{"formula": "W4Ti3Zr3Te3Se13S4", "sg": "P3, No. 143", "xc": "r2SCAN", "crystallographic density D_x [g/cc]": 5.98, "energy above the convex hull of competing phases [meV/atom]": 13, "cohesive energy per atom [eV/atom]": 4.90, "electronic density of states at the Fermi level N(E_F) [per eV per atom]": 0.08}
{"formula": "Na9Ti3AlAs8", "sg": "C2", "xc": "PBEsol", "crystallographic density D_x [g/cc]": 3.17, "energy above the convex hull of competing phases [meV/atom]": 84}
{"formula": "AlLiGeSiN4", "sg": "Pc, No. 7", "xc": "r2SCAN", "crystallographic density D_x [g/cc]": 3.86, "cohesive energy per atom [eV/atom]": 5.18}
{"formula": "AlNaSe2", "sg": "I4/mcm, No. 140", "xc": "r2SCAN", "crystallographic density D_x [g/cc]": 3.73, "energy above the convex hull of competing phases [meV/atom]": 24, "cohesive energy per atom [eV/atom]": 3.64}
{"formula": "Ge2Ta2O9", "sg": "C2/c, No. 15", "xc": "r2SCAN", "crystallographic density D_x [g/cc]": 7.83, "energy above the convex hull of competing phases [meV/atom]": 48, "cohesive energy per atom [eV/atom]": 6.24}
{"formula": "Ba2PdS2F2", "sg": "Cmcm", "xc": "r2SCAN+rVV10", "crystallographic density D_x [g/cc]": 5.05, "energy above the convex hull of competing phases [meV/atom]": 59, "cohesive energy per atom [eV/atom]": 4.99}
{"formula": "TiAl2O5", "sg": "Amm2, No. 38", "xc": "r2SCAN", "crystallographic density D_x [g/cc]": 3.70, "energy above the convex hull of competing phases [meV/atom]": 38, "cohesive energy per atom [eV/atom]": 6.54, "lab value": "TiAl2O5 (Cmcm): density = 3.68 g/cm³ (theoretical full density)"}
{"formula": "Hg10GeTcSe4S8", "sg": "P1, No. 1", "xc": "r2SCAN+rVV10", "crystallographic density D_x [g/cc]": 7.41, "energy above the convex hull of competing phases [meV/atom]": 183, "cohesive energy per atom [eV/atom]": 2.36}